DFT results

bare Mo(110) surface, ordered monolayer of the thiol C12H10S (R-SH → RS* + ½ H2, R = biphenyl-4-yl), Γ = 4.09 molecules nm⁻², 2/cell by r2SCAN+rVV10 on rev-vdW-DF2 geometries (remark: not checked against measurements) => ΔE_rxn per molecule (vs uncoated surface + gas, negative if favourable) -3.33 eV, bare-substrate work function 4.77 eV
bare Cu(111) surface, ordered monolayer of the amine C10H6F17N (R-NH2 → RNH2*, R = 1H,1H,2H,2H-perfluorodecyl), Γ = 3.04 molecules nm⁻², 1/cell by BEEF-vdW on rev-vdW-DF2 geometries (remark: not checked against measurements) => ΔE_rxn per molecule (vs uncoated surface + gas, negative if favourable) -1.23 eV, bare-substrate work function 4.98 eV
bare W(110), ordered monolayer of the phosphonic acid C10H6F17O3P (R-PO(OH)2 → RPO3H* + ½ H2, R = 1H,1H,2H,2H-perfluorodecyl), 2.83 molecules per nm², 1 per cell by optB88-vdW on rev-vdW-DF2 geometries (remark: not checked against measurements) => ΔE_rxn per molecule (vs uncoated surface + gas, negative if favourable) -3.57 eV
clean (0001) facet of α-phase Al₂O₃, ordered monolayer of the sulfonic acid C10H5F17O3S (R-SO3H → RSO3* + H*, R = 1H,1H,2H,2H-perfluorodecyl, H* on a surface anion), Γ = 2.56 molecules nm⁻², 1/cell by BEEF-vdW on rev-vdW-DF2 geometries (remark: not checked against measurements) => ΔE_rxn per molecule (vs uncoated surface + gas, negative if favourable) -3.33 eV